First-principles data

| compound | space group | functional | remark | energy of mixing ΔE$_{mix}$ (reference states: PtPdNi$_{2}$Ge$_{4}$ and PtPdNi$_{2}$Si$_{4}$, both in space group Pm) [meV atom⁻¹] |
|---|---|---|---|---|
| Ge$_{2}$Ni$_{2}$PdPtSi$_{2}$ | Pm | GGA-PBE | doubtful: it includes the strain energy of another functional's geometry | 12.15 |